Computed values

PBEsol predicts that TiPb₂O₆ (space group C222) has an average volume per atom of 23.7 A^3/atom.

PET-MAD-S 1.6 (machine-learned potential) predicts that TaNbN₂ (space group P6̄m2) has an average volume per atom of 10.6 A^3/atom.

LDA gives Zr₄CN (space group P2/c) an average volume per atom of 16.2 A^3/atom.

PBEsol predicts that Ge2Si3 (space group R3m) has an average volume per atom of 21.3 A^3/atom.